Computed values

At the r2SCAN+rVV10 level, an F atom (bonded to C) of intact adsorbed CF on clean C54-TiSi2(001) slab (at a coverage of 0.64/nm²) (remark: the thin slab distorts; the surface is metastable, as it has a lower form; at best metastable, as a reacted form is lower) shows a F-C bond distance of 1.40 Å and a vertical distance above the highest heavy atom of the adsorbate-free surface of 2.3 Å.
According to r2SCAN+rVV10, an F atom (bonded to C, and to Hf of the surface) of intact adsorbed CH2F2 on am-HfO2 with a surface OH concentration of 6.7 per nm² (at a coverage of 0.84/nm²) (remark: one small patch, and a learned potential made the glass) has a F-C bond distance of 1.39 Å, a F–Hf bond length to the surface of 2.56 Å and a vertical distance above the highest heavy atom of the adsorbate-free surface of -1.3 Å.